Computed values

With RPBE on rescaled r2SCAN geometries, we obtain for the substitutional Ti-Ti pair on Cu sites in Cu [No. 225] (4.40 Å pair in a 108-site cell, parent sites 4.37 Å apart, 2 host atoms common to both first shells) (remark: the same calculation in r2SCAN missed its lab check on indium's pairs in Cu and Ag; the interaction reaches far, so further shells and periodic images may matter) an E_b (positive if bound) of 0.116 eV.

With HSE06+rVV10 on r2SCAN+rVV10 geometries, we obtain for one vanadium atom on an unsupported 1T-phase ZrS2 monolayer with one sulfur vacancy on the upper side (remark: the same calculation in r2SCAN+rVV10 missed its lab check) a binding energy at the most stable site, relative to the free atom (positive = bound) of 3.55 eV, a saddle-point energy for permeation relative to the free atom of -1.46 eV, an energy change from an adatom on the pristine sheet to the most stable site of -0.17 eV and an energy change from an adatom on the pristine sheet to the transition state for crossing the sheet of 1.92 eV.

With RPBE on rescaled r2SCAN geometries, we obtain for the H_i-S_Al defect pair (S off-center) in Al [No. 225] (supercell, N_sites = 108) (remark: not checked against measurements; takes r2SCAN's k-mesh correction, which is too large for this functional; may include binding to the vacancy beside S) a maximum binding energy among the configurations examined (attraction positive) of 0.319 eV.

Calculations on a pair of hydrogen interstitials in Ru [No. 194] (96-site cell, pair separation 2.25 Å, 3 common host neighbours, 6 Ru neighbours for each H) with PBEsol on rescaled r2SCAN geometries (remark: not checked against measurements) yield an E_b (positive if bound) of -0.030 eV.

Calculations on one Zn atom on defect-free freestanding single-layer GaS with rev-vdW-DF2 on r2SCAN+rVV10 geometries (remark: the same calculation in r2SCAN+rVV10 missed its lab check) yield a binding energy at the most stable site, relative to the free atom (positive = bound) of 0.11 eV and a saddle-point energy for permeation relative to the free atom of 2.16 eV.

Calculations on one Cr adatom on freestanding intact graphene with the in-plane lattice expanded by 6% biaxially with RPBE on r2SCAN+rVV10 geometries (remark: the same calculation in r2SCAN+rVV10 missed its lab check) yield a binding energy at the most stable site, relative to the free atom (positive = bound) of 0.31 eV and a saddle-point energy for permeation relative to the free atom of 3.29 eV.

With HSE06+rVV10 on r2SCAN+rVV10 geometries, we obtain for one Ag atom on a free-standing pristine HfS2 monolayer with the octahedral 1T structure (remark: the same calculation in r2SCAN+rVV10 missed its lab check) a binding energy at the most stable site, relative to the free atom (positive = bound) of 1.33 eV.

Calculations on one gold atom on an unsupported, defect-free hexagonal bilayer of SiO2 with rev-vdW-DF2 on r2SCAN+rVV10 geometries (remark: the same calculation in r2SCAN+rVV10 missed its lab check) yield a binding energy at the most stable site, relative to the free atom (positive = bound) of 0.34 eV and a saddle-point energy for permeation relative to the free atom of 0.47 eV.

Calculations on single Nb adatom on a free-standing pristine 1H-WSe2 monolayer with r2SCAN+rVV10 (remark: this method missed its lab check; a lower state that displaces an atom of the sheet isn't counted) yield a binding energy at the most stable site, relative to the free atom (positive = bound) of 2.14 eV and a lowest-energy-site energy with respect to bulk niobium of 4.62 eV.

Calculations on one Cu atom on substrate-free monolayer 1H-MoSe2 with a Mo-centred vacancy complex that includes all six Se neighbours, three from each face with rev-vdW-DF2 on r2SCAN+rVV10 geometries (remark: the same calculation in r2SCAN+rVV10 missed its lab check; the empty opening is metastable) yield a binding energy at the most stable site, relative to the free atom (positive = bound) of 4.06 eV and an energy change from an adatom on the pristine sheet to the most stable site of -2.84 eV.

With RPBE on r2SCAN+rVV10 geometries, we obtain for one Pd atom on free-standing monolayer 1H-MoTe2 with one Mo vacancy (remark: the same calculation in r2SCAN+rVV10 missed its lab check) a binding energy at the most stable site, relative to the free atom (positive = bound) of 4.62 eV, a saddle-point energy for permeation relative to the free atom of -2.31 eV, an energy change from an adatom on the pristine sheet to the most stable site of -2.86 eV and an energy change from an adatom on the pristine sheet to the transition state for crossing the sheet of -0.55 eV.

Calculations on single Sb atom on freestanding monolayer 1H-MoS2 with a V_Mo defect with RPBE on r2SCAN+rVV10 geometries (remark: the same calculation in r2SCAN+rVV10 missed its lab check) yield a binding energy at the most stable site, relative to the free atom (positive = bound) of 3.37 eV, a saddle-point energy for permeation relative to the free atom of -1.01 eV, an energy change from an adatom on the pristine sheet to the most stable site of -3.57 eV and an energy change from an adatom on the pristine sheet to the transition state for crossing the sheet of -1.21 eV.